First-principles data

With DFT-HSE06, we obtain for a (010) film of ScHfAu4 (about 9 Å thick ({100} on the underlying tetragonal axes), with Pt for the outermost Au) a work function of 4.2 eV. With MS0, we obtain for a (100) slab of La3GeS2 (Immm) (film thickness 8.5 Å) a work function of 2.6 eV.